a-Si₃N₄ with 4.3 NH₂/nm² and 4.3 NH/nm², bis(ethylcyclopentadienyl)ruthenium adsorbed on a full inhibitor layer of butylamine (bound by BuNH2 → C4H11N*; 1.7 per nm²), 1.16 nm² cell, gas at 10 Pa by transition-state theory on optB88-vdW//r2SCAN+rVV10 (remark: not checked against measurements; one patch of a glass that a learned potential made; the reference layer relaxed to a lower form; the slab has a lower form; with estimated vibrations) => log10 of the equilibrium fractional coverage by the intact molecule at 250 °C, ignoring reactions -2.0
amorphous SiO2 with 4.1 OH per nm², bis(ethylbenzene)molybdenum adsorbed on a full inhibitor layer of acetic acid (bound by AcOH + OH* → C2H3O2* + H2O; 3.4 per nm²), 1.45 nm² cell, gas at 10 Pa by transition-state theory on rev-vdW-DF2//r2SCAN+rVV10 (remark: not checked against measurements; one patch of a glass that a learned potential made; the slab has a lower form; with estimated vibrations) => log10 of the equilibrium fractional coverage by the intact molecule at 250 °C, ignoring reactions -10.0
amorphous HfO₂ with 6.7 OH per 100 Å² of surface, bis(cyclopentadienyl)dimethylhafnium adsorbed on a full inhibitor layer of acetylacetone (enol) (bound by Hacac + OH* → C5H7O2* + H2O; 3.3 per nm²), 1.19 nm² cell, gas at 10 Pa by transition-state theory on rev-vdW-DF2//r2SCAN+rVV10 (remark: not checked against measurements; one patch of a glass that a learned potential made; with estimated vibrations) => log10 of the equilibrium fractional coverage by the intact molecule at 250 °C, ignoring reactions -9.4
clean molybdenum (110) surface, butylphosphonic acid adsorbed, 1.12 nm² cell, gas at 10 Pa by transition-state theory on optB88-vdW//r2SCAN+rVV10 (remark: not checked against measurements) => log10 of the equilibrium fractional coverage by the intact molecule at 250 °C, ignoring reactions 0.0
Cu₂O(100) model of the Cu native oxide, with 5.6 bridging OH sites per nm², H2O adsorbed on a full inhibitor layer of acetylacetone (enol) (bound by Hacac + OH* → C5H7O2* + H2O; 2.8 per nm²), 1.43 nm² cell, gas at 10 Pa by transition-state theory on optB88-vdW//r2SCAN+rVV10 (remark: r2SCAN+rVV10 missed its lab check on layers' densities and losses) => log10 of the equilibrium fractional coverage by the intact molecule at 250 °C, ignoring reactions -7.8
clean ruthenium (0001) surface, H2 adsorbed on a full inhibitor layer of methanesulfonic acid (bound by MeSO3H → CH3SO3* + ½ H2; 5.7 per nm²), 1.57 nm² cell, gas at 10 Pa by transition-state theory on rev-vdW-DF2//r2SCAN+rVV10 (remark: r2SCAN+rVV10 missed its lab check on layers' densities and losses; the reference surface relaxed to a lower form) => log10 of the equilibrium fractional coverage by the intact molecule at 250 °C, ignoring reactions -4.7
clean tungsten (110) surface, tetrakis(dimethylamido)zirconium adsorbed on a full inhibitor layer of acetic acid (bound by AcOH → C2H3O2* + ½ H2; 7.4 per nm²), less one molecule per cell,, 1.48 nm² cell, gas at 10 Pa by transition-state theory on optB88-vdW//r2SCAN+rVV10 (remark: not checked against measurements; with estimated vibrations) => log10 of the equilibrium fractional coverage by the intact molecule at 250 °C, ignoring reactions -8.9
bare TiN(100), MoO2Cl2 adsorbed on a full inhibitor layer of butylphosphonic acid (bound by BuPO3H2 → PC4H10O3* + ½ H2; 5.6 per nm²), 1.78 nm² cell, gas at 10 Pa by transition-state theory on rev-vdW-DF2//r2SCAN+rVV10 (remark: not checked against measurements; with estimated vibrations) => log10 of the equilibrium fractional coverage by the intact molecule at 400 °C, ignoring reactions -10.1
amorphous Al2O3 with 7.2 OH per nm², octylphosphonic acid adsorbed, 2.22 nm² cell, gas at 10 Pa by transition-state theory on rev-vdW-DF2//r2SCAN+rVV10 (remark: not checked against measurements; includes a surface proton's move; one patch of a glass that a learned potential made; the slab has a lower form) => log10 of the equilibrium fractional coverage by the intact molecule at 250 °C, ignoring reactions 0.0